| Crystal | Space group | Method | Remark | Mixing energy relative to BaBi2O4 and BaSb2O4 in the C2/m structure [meV/atom] |
|---|---|---|---|---|
| BaBiSbO4 | C2/m | MS0 | doubtful: it includes the strain energy of another functional's geometry | -8.039 |
| Ba2BiSb3O8 | Cm | HSE06+D3(BJ) | doubtful: it includes the strain energy of another functional's geometry | -1.050 |